DFT results

When a surface Mo atom (bonded to O and 10 Mo, and to F of the adsorbate; 1.1 Å below the adsorbate-free surface's top heavy atom; one of 4 alike) beside reacted MoF6 (split into F4Mo (on Mo and O) and 2 × F (on Mo)) on Mo(110), with half a layer of O in threefold hollows (2×1) (coverage 0.89 per nm²) is calculated with r2SCAN+rVV10 (remark: other products may be lower), the Mo–O bond length is 2.05 angstrom, the shortest Mo–Mo bond is 2.57 angstrom, the upper end of the Mo–Mo bond-length range is 3.29 angstrom and the Mo(surface)-F(adsorbate) bond distance is 2.22 angstrom.